With r2SCAN ΔSCF, we obtain for a boron dopant on a carbon site paired with a silicon-on-carbon antisite defect in 4H-SiC (4H polytype, charge +1, on the C site with 4 Si at 1.89 Å, atom: B with 4 Si at 1.92 to 2.12 Å, part of the defect) (remark: such values missed their lab check, which had only other elements) an initial-state component of the B 1s XPS chemical shift, referenced to boron substituting for silicon in the -1 charge state of -0.86 eV.